DFT results

r²SCAN run on Sc3C2Sb (P63/mmc, No. 194), neutral Vac_Sb defect, periodic cell with 36 atoms finished: mean outward relaxation of the nearest neighbours around the defect = -0.001 Å, largest host-atom relaxation distance = 0.056 Å
vdW-DF3-opt1 run on scandium tungsten carbide Sc2W2C3 (C2/m, No. 12), (1 1 0) surface, 9.1 Å thin film finished: WF = 3.14 eV